DFT results

* dried amorphous SiO2, with strained, exposed Si and 1.4 free OH per nm², intact adsorbed benzotriazole, coverage 0.69 per nm²: r2SCAN on r2SCAN+rVV10 geometries (remark: one small patch, and a learned potential made the glass; the surface is metastable, as it has a lower form) shift of the vacuum level by the adsorbate (relative to the adsorbate-free surface) -1.68 eV